First-principles data

| formula | space group | functional | B0 [GPa] | experiment |
|---|---|---|---|---|
| HgTe (mercury telluride) | #216 | r²SCAN+D4 | 42 | bulk modulus = 43 GPa (zincblende) |